Calculated properties

Ru2HfGa in P4/mmm by r²SCAN → mean interband ε2 from 800 to 2500 nm 14
tetragonal Ru2Mg2Ge in P4/mbm by r²SCAN → mean interband ε2 from 800 to 2500 nm 17
tetragonal Sn2AuLi2 in I4_1/amd by r²SCAN → mean interband ε2 from 800 to 2500 nm 23
tetragonal AlZnPd14 in P4/mmm by r²SCAN → mean interband ε2 from 800 to 2500 nm 52
tetragonal ScTe4 in P4/mcc by r²SCAN+rVV10 → mean interband ε2 from 800 to 2500 nm 14
Sr2Au15Sb2 in R-3m by r²SCAN → mean interband ε2 from 800 to 2500 nm 47
monoclinic Bi2Pd3S2 in C2/m by r²SCAN → mean interband ε2 from 800 to 2500 nm 27
monoclinic Sc5TeSe5 in C2/m by r²SCAN → mean interband ε2 from 800 to 2500 nm 8.0
LaPtGa3 in I-4m2 by r²SCAN → mean interband ε2 from 800 to 2500 nm 30
hexagonal Al3Ni2Nd in P6/mmm by r²SCAN → mean interband ε2 from 800 to 2500 nm 18
orthorhombic Sc2SiAs in Cmcm by r²SCAN → mean interband ε2 from 800 to 2500 nm 17
orthorhombic AlMnV2 in Immm by r²SCAN → mean interband ε2 from 800 to 2500 nm 23
Ti2MoNi in P4/mmm by r²SCAN → mean interband ε2 from 800 to 2500 nm 49
hexagonal Co3MnY2 in P6_3/mmc by r²SCAN → mean interband ε2 from 800 to 2500 nm 43
CaY2Pt9 in R-3m by r²SCAN → mean interband ε2 from 800 to 2500 nm 46
tetragonal Ir5TaSc2B2 in P4/mbm by r²SCAN → mean interband ε2 from 800 to 2500 nm 12
tetragonal SnBa in I4_1/amd by r²SCAN → mean interband ε2 from 800 to 2500 nm 9.6
monoclinic InY2Si in P2_1/m by r²SCAN → mean interband ε2 from 800 to 2500 nm 18
hexagonal Al3CoHf2 in P6_3/mmc by r²SCAN → mean interband ε2 from 800 to 2500 nm 38
tetragonal Au8Pt4Ba in I4/mmm by r²SCAN → mean interband ε2 from 800 to 2500 nm 38
BaAlSi in P63/mmc by r²SCAN → mean interband ε2 from 800 to 2500 nm 7.0
tetragonal Al4Ga3MgBa2 in P-4m2 by r²SCAN → mean interband ε2 from 800 to 2500 nm 31
rhombohedral BiSc2Te in R3m by r²SCAN+rVV10 → mean interband ε2 from 800 to 2500 nm 15
Pd8Sn2Sb in C2/m by r²SCAN → mean interband ε2 from 800 to 2500 nm 29